Simulation summary

compound & system & method & remark & result \\
\hline
Ni dopant at the fcc-Cu Σ7(111) twist GB & 1 solute atom per 1.16 nm² & DFT-r2SCAN & not checked against measurements & E_seg^FS (substitutional site in bulk Cu → most stable site on either fracture surface, negative = bound) 0.03 eV \\
indium at the coincidence-lattice interface between Cu(111) and the N-terminated (0001̄) face of wurtzite-structure AlN & one solute atom per 0.72 nm², with AlN strained -2.2% and -2.2% to fit a 13:9 surface-cell match at 13.9° rotation & DFT-r2SCAN & not checked against measurements; an idealized interface, with no sites tried inside the AlN; the cell's two interfaces act on each other across the thin layer; the fracture surfaces are metastable; the conductor would break within itself first & solute segregation energy to the free Cu fracture surface relative to a substitutional site in bulk Cu (negative if bound) -1.44 eV \\